Relaxed structures from a DFT study of a regular Al-O bond near the interface of Al2O3 on In0.5Ga0.5As(110)

They can include metastable forms and reference structures, such as a clean host or a free molecule. Learned potentials proposed many of the starting structures, and made any amorphous part.

A reaction's end (Al60As54Ga30H6In24O90), relaxed in HSE06:
264
Lattice="11.849 0 0 0 12.4576 0 0.4713 -0.3127 30.4117" pbc="T T T"
As 1.667 4.143 0.144
As 1.64 8.24 0.188
As 7.363 8.261 0.191
As 1.648 -0.002 0.306
As 7.814 4.133 0.431
Ga 3.113 6.205 0.487
Ga 9.074 1.899 0.651
Ga 8.899 6.45 0.666
Ga 8.951 10.02 0.735
Ga 2.745 10.31 0.814
As 7.751 12.275 0.833
Ga 2.784 2.115 0.865
H 8.572 12.289 2.109
In 0.244 4.139 2.353
In 0.292 8.225 2.437
In 6.132 4.175 2.505
In 6.074 8.223 2.478
In 0.188 12.372 2.49
As 10.509 2.042 2.62
As 4.48 2.128 2.627
As 4.458 6.176 2.58
As 10.457 6.205 2.553
As 4.426 10.27 2.6
As 10.475 10.252 2.638
In 5.858 12.408 2.702
As 1.746 -0.046 4.617
Ga 9.027 2.033 4.642
As 1.71 4.131 4.572
As 7.685 4.12 4.616
Ga 9.06 6.199 4.631
As 1.757 8.231 4.616
As 7.657 8.255 4.584
As 7.625 -0.042 4.663
Ga 3.084 2.067 4.695
Ga 3.146 6.167 4.657
Ga 3.09 10.32 4.683
Ga 9.02 10.329 4.655
In 0.15 -0.032 6.691
As 4.475 2.047 6.75
As 10.396 2.033 6.709
In 0.14 4.113 6.668
In 6.09 4.112 6.708
As 4.491 6.178 6.722
As 10.399 6.189 6.714
In 0.138 8.264 6.671
In 6.084 8.253 6.686
As 4.497 10.338 6.706
As 10.4 10.349 6.704
In 6.072 -0.028 6.771
Ga 3.106 10.346 8.747
As 1.739 -0.032 8.773
As 7.672 -0.025 8.832
Ga 9.045 2.045 8.797
Ga 3.097 2.055 8.82
As 1.723 4.123 8.767
As 7.674 4.114 8.796
Ga 3.096 6.196 8.763
Ga 9.041 6.193 8.798
As 1.729 8.275 8.752
As 7.679 8.268 8.768
Ga 9.036 10.354 8.773
As 4.485 6.19 10.806
In 6.078 8.26 10.842
In 12.002 8.285 10.849
As 4.509 10.35 10.771
As 10.393 10.357 10.834
In 6.062 -0.006 10.905
In 12.001 -0.025 10.859
As 4.462 2.054 10.904
As 10.408 2.056 10.871
In 6.078 4.117 10.879
In 12.013 4.118 10.877
As 10.416 6.195 10.874
Ga 3.18 10.357 12.832
Ga 8.949 10.378 12.847
As 1.768 -0.058 12.925
Ga 9.022 2.068 12.939
As 1.779 4.121 12.948
Ga 3.131 6.201 12.861
Ga 9.042 6.212 12.948
As 1.78 8.289 12.898
As 7.642 8.257 12.94
As 7.635 0.028 12.99
Ga 3.13 2.03 13.015
As 7.645 4.146 12.984
As 4.676 10.458 14.785
In 11.871 -0.086 14.877
As 10.29 10.316 14.872
As 10.474 2.079 14.959
In 12.05 4.136 15.029
As 4.412 6.19 14.963
As 10.471 6.229 15.002
In 6.024 8.246 15.019
In 12.011 8.386 14.964
In 6.016 4.104 15.066
As 4.464 2.028 15.154
In 6.29 0.06 15.277
Ga 2.653 6.487 16.682
Ga 3.206 10.464 16.691
As 1.653 -0.053 16.904
As 7.89 3.863 16.948
Ga 8.923 10.298 16.932
Ga 2.8 2.079 17.032
Ga 8.969 6.052 16.958
As 1.598 8.639 17.089
As 7.56 8.104 17.165
Ga 9.565 1.825 17.264
As 1.477 4.305 17.321
As 7.816 0.022 17.437
H 4.186 10.663 17.932
H 11.34 7.763 18.031
H 7.096 4.028 18.225
O 3.577 6.606 18.345
H 10.872 7.233 18.29
O 10.301 9.993 18.308
O 10.803 2.78 18.451
O 3.376 1.448 18.912
O 9.878 5.442 18.897
O 10.439 0.457 19.077
Al 11.279 4.392 19.1
O 4.952 4.041 19.166
Al 10.947 11.326 19.246
Al 2.081 0.124 19.284
Al 3.759 5.257 19.427
Al 3.818 7.822 19.589
Al 7.007 8.423 19.62
O 5.117 9.001 19.569
Al 9.712 9.07 19.725
O 8.021 9.846 19.697
O 0.765 11.164 19.728
O 8.726 7.629 19.882
Al 11.148 1.788 19.972
Al 3.992 2.662 20.017
O 6.246 11.544 20.078
O 3.166 11.241 20.23
O 1.087 1.334 20.284
O 2.741 4.06 20.251
Al 8.946 5.995 20.278
Al 4.826 10.594 20.311
O 5.915 2.276 20.439
Al 6.2 3.992 20.429
O 0.68 5.687 20.442
O 2.252 8.335 20.361
O 4.469 6.48 20.549
Al 1.846 10.08 20.529
O 7.292 5.368 20.566
O 10.924 3.566 20.748
O 11.252 8.517 20.694
Al 6.291 0.65 20.778
O 10.037 10.707 20.786
Al 8.069 11.167 20.782
Al 0.755 7.372 20.931
O 8.019 0.492 21.131
O 6.648 7.928 21.391
Al 1.623 4.592 21.511
Al 5.89 6.302 21.619
O 10.649 1.168 21.709
O 3.518 2.124 21.697
Al 1.828 1.762 21.812
O 5.393 4.478 21.936
O 9.792 5.899 21.889
Al 11.147 9.918 21.992
O 5.208 0.392 22.088
O 4.943 10.17 22.096
Al 8.992 1.376 22.244
O 1.159 9.942 22.156
Al 10.192 4.167 22.252
O 7.724 10.453 22.41
O 1.11 3.175 22.54
Al 6.412 9.235 22.55
O 8.723 3.109 22.618
O 2.581 5.415 22.739
O 0.534 7.059 22.735
O 1.39 0.479 22.98
Al 4.793 1.95 23.013
Al 10.595 7.124 23.018
Al 11.444 0.395 23.077
O 5.162 6.565 23.192
O 10.394 8.852 23.204
Al 4.729 11.582 23.241
O 11.012 11.214 23.309
Al 4.279 5.005 23.352
O 8.914 0.407 23.725
O 11.107 4.358 23.735
Al 1.934 9.647 23.721
O 2.856 8.161 23.838
O 6.421 1.941 23.901
Al 1.929 6.6 23.933
Al 7.926 11.359 23.962
Al 7.574 3.268 24.122
O 4.248 3.395 24.065
O 3.18 10.873 24.141
O 4.065 0.71 24.174
O 6.096 8.712 24.183
O 6.226 11.661 24.194
Al 0.441 2.967 24.315
O 11.156 1.531 24.386
Al 4.489 7.628 24.413
Al 2.322 0.546 24.503
O 10.094 6.68 24.636
Al 10.692 10.016 24.612
O 6.92 4.726 24.662
O 3.557 6.009 24.921
O 0.671 9.668 24.921
O 2.037 2.216 24.978
O 8.841 10.254 24.967
Al 9.478 1.251 25.238
Al 5.97 0.637 25.281
Al 11.207 5.311 25.275
O 8.796 2.887 25.36
O 0.874 6.376 25.405
Al 3.669 2.767 25.596
O 12.067 3.818 25.871
Al 6.523 8.482 25.899
O 7.689 0.44 25.964
Al 3.301 11.009 25.979
O 2.031 -0.221 26.052
O 7.496 6.988 26.076
O 4.792 8.15 26.131
Al 9.244 7.004 26.165
O 4.994 1.783 26.349
Al 6.826 5.283 26.289
O 4.908 11.449 26.311
O 10.749 10.294 26.385
Al 3.752 5.593 26.649
O 2.967 3.968 26.751
O 10.167 5.621 26.768
O 2.499 9.692 26.828
Al 0.633 9.929 26.776
Al 8.957 10.073 26.79
O 10.058 1.384 26.887
O 7.11 9.791 26.921
O 5.345 5.41 27.068
Al 1.155 6.798 27.15
Al 8.956 3.023 27.161
Al 1.298 3.649 27.266
O 9.425 8.345 27.286
O 2.873 6.944 27.441
O 7.702 4.278 27.489
Al 3.711 8.547 27.522
O 12.128 8.258 27.587
Al 7.899 0.316 27.726
Al 5.735 10.711 27.689
Al 1.741 0.298 27.837
O 0.923 1.954 27.829
O 0.716 5.251 27.956
O 0.48 11.437 27.964
O 9.049 11.441 27.98
Al 4.945 1.186 28.09
O 3.378 0.532 28.245
Al 11.064 1.83 28.239
O 6.263 -0.15 28.301
O 8.018 1.963 28.279
O 10.381 3.479 28.313
Al 10.831 5.183 28.352
O 4.717 9.562 28.48
Al 10.641 8.233 28.618
Al 10.701 11.459 28.777
Al 6.933 3.292 28.864
O 5.415 2.539 29.041
O 10.495 6.584 29.348
O 10.681 0.684 29.498
O 10.567 9.793 29.484
H 4.661 5.903 29.75

A reaction's end (Al60As54Ga30H6In24O90), relaxed in HSE06:
264
Lattice="11.849 0 0 0 12.4576 0 0.4713 -0.3127 30.4117" pbc="T T T"
As 1.653 4.113 0.134
As 1.63 8.21 0.182
As 7.353 8.268 0.18
As 1.64 12.422 0.297
As 7.82 4.157 0.44
Ga 3.099 6.171 0.48
Ga 9.071 1.924 0.649
Ga 8.895 6.474 0.681
Ga 8.927 10.044 0.73
Ga 2.753 10.278 0.788
As 7.741 12.293 0.816
Ga 2.763 2.081 0.857
H 8.56 12.309 2.095
In 0.227 4.105 2.34
In 0.28 8.2 2.428
In 6.117 4.138 2.491
In 6.06 8.186 2.465
In 0.173 12.33 2.477
As 10.501 2.005 2.618
As 4.469 2.084 2.602
As 4.446 6.135 2.565
As 10.452 6.178 2.552
As 4.411 10.227 2.596
As 10.455 10.218 2.629
In 5.846 12.364 2.688
Ga 9.011 1.959 4.631
As 7.673 4.048 4.592
As 1.694 4.064 4.55
Ga 3.128 6.1 4.637
Ga 9.042 6.132 4.622
As 1.745 8.166 4.599
As 7.636 8.185 4.573
Ga 8.999 10.258 4.642
As 1.73 12.342 4.602
As 7.607 12.343 4.649
Ga 3.066 1.998 4.664
Ga 3.075 10.253 4.684
In 0.115 4.018 6.641
In 0.116 8.168 6.645
As 4.454 1.948 6.71
As 10.38 1.931 6.692
In 6.069 4.013 6.671
As 4.473 6.079 6.695
As 10.378 6.094 6.698
In 6.062 8.157 6.676
As 4.474 10.239 6.717
As 10.376 10.25 6.686
In 0.13 12.32 6.676
In 6.048 12.329 6.753
As 1.696 3.996 8.733
As 7.657 3.985 8.748
Ga 3.076 6.068 8.732
As 1.712 8.145 8.716
Ga 3.061 1.925 8.764
Ga 9.02 1.912 8.773
Ga 9.016 6.069 8.78
As 7.652 8.145 8.759
Ga 3.085 10.216 8.769
Ga 9.01 10.227 8.752
As 1.714 12.293 8.759
As 7.644 12.302 8.812
As 4.427 1.894 10.825
As 10.381 1.889 10.843
In 6.034 3.955 10.801
In 11.978 3.963 10.84
As 4.467 6.046 10.765
In 6.062 8.115 10.845
In 11.978 8.125 10.797
As 4.467 10.188 10.824
As 10.376 10.196 10.801
In 11.976 12.269 10.847
As 10.384 6.041 10.854
In 6.022 12.29 10.878
Ga 3.103 6.04 12.809
Ga 8.944 10.211 12.818
Ga 3.094 1.851 12.919
Ga 8.994 1.863 12.91
As 7.605 3.932 12.884
As 1.754 3.958 12.893
Ga 8.981 5.987 12.914
As 1.724 8.105 12.859
As 7.641 8.086 12.937
Ga 3.132 10.173 12.906
As 1.734 12.226 12.919
As 7.596 12.267 12.958
In 11.808 8.07 14.799
As 10.301 10.168 14.835
As 4.553 1.762 14.948
As 10.493 1.909 14.898
In 5.942 3.928 14.912
As 4.406 6.038 14.894
In 11.914 12.209 14.942
In 0.243 3.963 15.033
As 10.316 5.938 15.004
In 6.024 8.079 15.014
As 4.513 10.187 14.984
In 6.261 12.236 15.249
Ga 2.621 6.171 16.606
Ga 2.778 9.844 16.709
Ga 2.984 1.865 16.819
As 7.736 3.751 16.829
Ga 8.993 10.204 16.917
As 1.788 12.156 16.933
Ga 8.758 5.966 16.98
As 1.143 8.064 17.027
Ga 9.394 1.781 17.09
As 1.69 3.903 17.204
As 7.525 8.081 17.202
As 7.807 -0.117 17.394
H 6.91 3.737 18.09
O 3.557 6.668 18.241
H 3.513 9.457 18.181
O 10.38 9.963 18.332
O 10.569 2.728 18.371
H 11.904 5.438 18.682
O 3.454 1.475 18.902
O 9.393 5.379 18.879
Al 10.779 4.337 18.965
O 10.475 0.431 19.081
O 4.971 4.159 19.186
Al 11.029 11.328 19.233
Al 2.145 0.218 19.267
Al 3.849 8.054 19.337
Al 3.798 5.417 19.415
O 5.253 9.154 19.612
Al 7.038 8.544 19.667
O 8.072 9.953 19.707
H 0.578 5.72 19.756
Al 9.746 9.154 19.788
O 0.829 11.241 19.789
Al 11.133 1.808 19.906
O 8.758 7.736 19.938
Al 3.978 2.769 19.965
O 6.299 11.665 20.123
O 1.096 1.429 20.229
O 2.766 4.202 20.233
O 3.27 11.361 20.235
O 2.343 8.51 20.345
Al 8.836 6.107 20.36
O 4.485 6.703 20.447
Al 4.911 10.692 20.418
O 5.932 2.404 20.503
Al 6.154 4.123 20.502
Al 1.962 10.225 20.573
O 10.844 3.67 20.67
O 7.208 5.514 20.674
O 0.952 5.984 20.678
Al 6.316 0.774 20.817
O 11.28 8.589 20.773
O 10.081 10.781 20.805
Al 8.106 11.285 20.783
O 8.053 0.618 21.134
Al 0.92 7.692 21.133
O 6.692 8.053 21.45
Al 1.785 4.673 21.601
Al 5.816 6.477 21.607
O 10.677 1.284 21.696
O 3.505 2.236 21.666
Al 1.817 1.844 21.771
O 9.834 6.001 21.889
O 5.295 4.628 21.954
Al 11.167 10.015 22.024
O 5.211 0.496 22.105
Al 9.022 1.505 22.242
Al 10.233 4.267 22.237
O 1.206 9.953 22.174
O 4.981 10.277 22.182
O 7.755 10.581 22.431
O 1.117 3.269 22.509
O 8.751 3.235 22.629
Al 6.462 9.343 22.613
O 2.626 5.508 22.862
O 0.595 7.229 22.868
O 1.4 0.569 22.955
Al 4.781 2.069 22.991
Al 10.632 7.234 23.036
Al 11.454 0.497 23.068
O 5.152 6.716 23.207
O 10.399 8.959 23.241
O 11.059 11.311 23.328
Al 4.75 11.707 23.294
Al 4.339 5.125 23.445
O 8.95 0.525 23.719
O 11.153 4.461 23.727
Al 1.952 9.733 23.771
O 6.446 2.073 23.873
O 2.896 8.271 23.93
Al 1.979 6.704 24.038
Al 7.956 11.484 23.98
Al 7.6 3.399 24.122
O 4.259 3.484 24.084
O 4.074 0.83 24.175
O 6.14 8.822 24.247
O 3.159 11.008 24.157
O 6.257 11.804 24.228
Al 0.469 3.061 24.318
O 11.175 1.639 24.373
Al 2.334 0.607 24.492
Al 4.534 7.744 24.477
O 10.125 6.761 24.648
Al 10.708 10.12 24.642
O 6.869 4.818 24.681
O 2.046 2.289 24.963
O 3.631 6.111 24.998
O 0.684 9.767 24.954
O 8.863 10.385 24.995
Al 6.053 0.825 25.246
Al 9.506 1.371 25.234
Al 11.244 5.399 25.29
O 8.82 3.011 25.358
O 0.912 6.455 25.476
Al 3.674 2.828 25.596
O 12.095 3.902 25.879
O 7.736 0.576 25.956
Al 6.559 8.566 25.958
Al 3.288 11.088 26.015
O 2.036 -0.127 26.066
O 7.521 7.059 26.095
Al 9.271 7.075 26.178
O 4.834 8.237 26.197
O 5.024 1.86 26.343
Al 6.837 5.367 26.321
O 4.901 11.44 26.335
O 10.762 10.358 26.417
Al 3.788 5.659 26.72
O 2.989 4.033 26.765
O 10.197 5.694 26.78
Al 0.642 9.996 26.812
Al 8.976 10.155 26.816
O 10.089 1.495 26.879
O 2.505 9.76 26.864
O 7.141 9.871 26.976
O 5.38 5.481 27.146
Al 8.985 3.113 27.169
Al 1.186 6.872 27.221
Al 1.318 3.721 27.288
O 9.439 8.417 27.297
O 7.733 4.364 27.498
O 2.905 7.02 27.492
O 12.141 8.33 27.622
Al 3.733 8.632 27.573
Al 7.912 0.403 27.723
Al 5.738 10.776 27.723
O 0.934 2.025 27.835
Al 1.751 0.375 27.852
O 0.74 5.314 27.994
O 0.488 11.513 27.976
O 9.068 11.539 27.982
Al 4.964 1.262 28.085
O 3.392 0.619 28.247
O 6.278 -0.068 28.286
Al 11.079 1.909 28.253
O 8.039 2.045 28.274
O 10.399 3.557 28.333
Al 10.851 5.256 28.369
Al 10.646 8.297 28.637
O 4.731 9.636 28.555
Al 10.711 11.53 28.793
Al 6.95 3.37 28.864
O 5.433 2.618 29.026
O 10.504 6.65 29.362
O 10.689 0.757 29.504
O 10.56 9.861 29.489
H 4.638 5.87 29.736
